Simulation summary

According to r²SCAN shifted to the HSE06 gap, orthorhombic AmAl$_{2}$LaO$_{6}$ [Imm2] has a direct-transition absorption onset at α = 1 × 10⁴ cm⁻¹ of 3.11 eV, a calculated blueshift of the absorption onset from the bandgap of 0.46 eV, a direct-transition absorption onset at α = 10 × 10⁴ cm⁻¹ of 3.17 eV, a 589 nm absorption coefficient due to k-conserving transitions of 0.00 per μm and a maximum theoretical PV efficiency for a 0.5-micrometer-thick absorber (direct absorption only) of 2.8 %.